HSE06 hybrid DFT predicts that a neutral F interstitial in hexagonal MnLiBO₃ (36-atom cell) (remark: not the ground state) has a theoretical widest DOS gap near the Fermi level E_F of 2.185 eV, a theoretical energy gap between occupied and unoccupied states of 2.185 eV, a total magnetic moment per cell of 29 μB and a highest spin moment of any atom of 4.346 μB. r2SCAN meta-GGA predicts that a (001) film of CoNi2 (about 10 Å thick, with Si for the outermost Ni) has a DOS near E_F (about ±0.2 eV) of 0.805 states/eV per atom, a spin polarization near the Fermi level of -65.23 % and a highest spin moment of any atom of 1.968 μB. SOGGA11 gives Cu₄Ti₂HfSi₄ (Imm2, orthorhombic) (remark: doubtful: it includes the strain energy of another functional's geometry) an energy of mixing ΔE_mix (reference states: Hf₃Cu₄Si₄ and Ti₃Cu₄Si₄, both in space group Immm) of 8.077 meV/atom. r2SCAN meta-GGA predicts that a neutral F-site vacancy in PtNaRbF₆ (P312, trigonal) (27-atom cell) has a total magnetic moment per cell of 1 μB and a highest spin moment of any atom of 0.634 μB. r2SCAN+rVV10 predicts that Cr3Si-type NiV₃ has a DOS near E_F (about ±0.4 eV) of 1.273 states/eV per atom. r2SCAN meta-GGA gives a neutral Y-site vacancy in Ga₉AgY₂ (P4/mmm, tetragonal) (24-atom cell, from the pure elements) an energy of formation of 2.81 eV. r2SCAN+SOC predicts that Cu₃Ag₇ (P4/mmm, tetragonal) (remark: doubtful: it includes the strain energy of another functional's geometry) has an E_f of 0.04 eV per atom. DFT-LDA gives a Sn dopant on a Sb site (site 2 of 3) in Al₆AsSb₅ (C2, monoclinic) (1 in 20) a theoretical widest DOS gap near the Fermi level E_F of 0.943 eV and a theoretical energy gap between occupied and unoccupied states of 0.000 eV. r2SCAN+SOC predicts that Sc substituting for Y in Y3Fe4Si4 (I-42m) (1 in 9) has a DOS near E_F (about ±0.4 eV) of 0.810 states/eV per atom. r2SCAN+SOC gives a neutral Mg-site vacancy in La₂MgGe₂ (P4/mbm, tetragonal) (30-atom cell) a DOS near E_F (about ±0.4 eV) of 0.420 states/eV per atom. GGA-PBEsol predicts that La2CuSi (R3m) has a bulk modulus B_0 of 53 GPa. r2SCAN meta-GGA predicts that a Mg dopant on an Ag site (4-fold site) in Bi₄Ag₃PdBa₂ (P4̄m2, tetragonal) (8.33% Mg) has a unit-cell edge length a of 4.970 Å, a length of lattice vector c of 11.68 Å, a mean distance between the dopant and its 4 nearest neighbours of 2.885 Å and a per-atom volume change ΔV/V_0 of 0.303 %.